First-principles data

Compound & Symmetry & Case & measured & Functional & Remark & Result \\
\hline
WRuIrPt & Pmm2 & - & - & MACE-MPA-0 (machine-learned potential) & - & G_Hill 153.2 GPa; E_Hill 400.8 GPa; Poisson's ratio (Voigt–Reuss–Hill average) 0.308; polycrystalline P-wave velocity 5.403 km s⁻¹; S-wave velocity of the polycrystalline material 2.847 km s⁻¹; Debye temperature derived from elastic moduli 386.3 K \\
BaCuZrO4 & I4mm & at 4 GPa & - & MACE-MPA-0 (machine-learned potential) & - & mean atomic volume 13.6 Å3/atom \\
HfTiGe₂O₈ & Pm & +0.8% uniaxial strain along [010] & - & GGA-PBEsol & doubtful & average electron effective mass 4.91 mₑ \\
MgZnSi₂N₄ & P2₁ & +1.6% uniaxial strain along [100], other dimensions held & - & PBE0@PBE & - & calculated band-gap energy 5.71 eV \\
cubic perovskite BTO & - & -0.8% biaxial strain in the (001) plane & unstrained BaTiO3 (Pm-3m): band gap = 3.41 eV (thermal gap from high-temperature equilibrium conductivity (above 600 C), conductivity minimum vs PO2) & GW (G0W0@PBE) & - & calculated band-gap energy 3.03 eV \\
ordered AlAs₀.₅P₀.₅ & P3m1 & - & - & PET-OMat-S (machine-learned potential) & - & formation energy -0.54 eV/atom \\
InGaAl₂SbAs₃ & Pm & - & - & PET-OMAD-S (machine-learned potential) & - & mean atomic volume 25.6 Å3/atom \\
HfNb₅N₆ & C2/m & - & - & RPBE & doubtful: it includes the strain energy of another functional's geometry & formation energy -1.17 eV/atom \\
InGa₄ScN₆ & P3m1 & - & - & GGA-PBEsol & - & mean atomic volume 12.5 Å3/atom \\
YNbN₂S & P6̄m2 & +0.5% uniaxial strain along [0001] & - & GGA-PBEsol & - & cell length a 3.637 Å; cell length c 12.71 Å; mass density 5.517 g/cm³; mean nearest-neighbor separation 2.187 Å; minimum distance from S to its nearest neighbors 2.779 Å; longest center-to-vertex distance in the S coordination polyhedron 2.896 Å \\
KLaTi₂O₆ & I4̄2m & +3% biaxial strain in the (001) plane, other dimensions held & - & HSE06 hybrid DFT & - & calculated band-gap energy 3.25 eV \\
ordered Sn₀.₅Ge₀.₅N & Ima2 & -0.75% biaxial strain in the (001) plane & - & GLLB-SC & - & calculated minimum direct band gap 2.041 eV \\
BiSb₃Se₄Te₂ & Pm & -3% biaxial strain in the (001) plane & - & HSEsol & doubtful: the step to a band edge, which was taken from another method's bands, may not hold here & calculated band-gap energy 0.48 eV \\
ordered Ge₀.₇₅Si₀.₂₅ & R3m & -2.25% biaxial strain in the (0001) plane & - & GGA-PBEsol & - & strain energy per atom 13.68 meV per atom; ⟨σ_∥⟩ (tension positive) -4.485 GPa \\
ordered Ge₀.₈Si₀.₂ & Imma & -2% biaxial strain in the (010) plane & - & GGA-PBE & - & mean atomic volume 22.6 Å3/atom \\
BaSc2TiO6 & R32 & - & - & rigid-ion Morse (force field) & - & mean atomic volume 13.2 Å3/atom \\